DFT results

Q: What does r2SCAN give for ScRhAuZn (F-43m)?
A: The L* is 71, the CIELAB red-green coordinate a* is 8, the b* coordinate in CIELAB colour space is 0.00 and the CIELAB chroma C* is 8.

Q: What does r2SCAN+rVV10 give for BaSrAs (#11)?
A: The resistivity–mean free path product along the worst axis is 322 ×10⁻¹⁶ Ω m² and the current spin polarization is 28 %.